Calculated properties

## intermetallic WIr (No. 10), (001) face
r2SCAN meta-GGA results
remark: on (001), next to Ir
barrier to splitting gaseous H2O in r2SCAN: 0.90 eV
barrier to splitting adsorbed H2O in r2SCAN: 1.28 eV
transition-state energy for splitting H2O in r2SCAN: 0.9 eV
energy of H2O's fragments side by side in r2SCAN: 0.29 eV